Simulation summary

When the (Bi_Ge–Va_Ge) defect complex in germanium (at the measured lattice, charge 0, spin 1/2, about Cs symmetry, nucleus: Ge with 4 Ge at 2.45 to 2.48 Å, 2.48 Å from the atom with the most spin, mean of 2 alike) is calculated with HSE06 (remark: probably depends on the cell's size; sensitive to the k-mesh; rough, as it's sensitive to the k-mesh; the isotropic part lacks core polarization), the principal ⁷³Ge hyperfine value (smallest in size) is -3.27 MHz, the principal ⁷³Ge hyperfine value (middle in size) is -3.80 MHz and the principal ⁷³Ge hyperfine value (largest in size) is -11.8 MHz. We ran HSE06 on the (F_O–Va_O) defect complex in rutile germanium(IV) oxide [P42/mnm, tetragonal] (charge 0, spin 1/2, about C2v symmetry, nucleus: Ge with 4 O at 1.87 to 1.99 Å, with the most spin, mean of 2 alike) (remark: the isotropic part lacks core polarization) and found that its principal ⁷³Ge hyperfine value (smallest in size) is -831 MHz, its principal ⁷³Ge hyperfine value (middle in size) is -831 MHz and its principal ⁷³Ge hyperfine value (largest in size) is -844 MHz.